DFT results

[DFT (r2SCAN)] ZrO2 with the monoclinic P21/c structure, Mg acceptors on 3.12% of the cation sublattice, O-site vacancies (1.56%) providing charge compensation, in-plane cell vectors of the polar phase's (001) plane scaled by +1% biaxial strain, own orientation of lowest energy, one special quasi-random Zr31MgO63 cell (remark: not checked against measurements): average clamped static dielectric constant = 20.5, out-of-plane static permittivity at fixed strain, long axis along the film normal and twofold axis in plane = 17.1, average high-frequency dielectric constant ε_∞ = 4.80, smallest principal component of the clamped static dielectric tensor = 16.9, intermediate principal static dielectric constant at constant strain = 22.0, largest principal low-frequency dielectric constant, clamped (fixed strain) = 22.6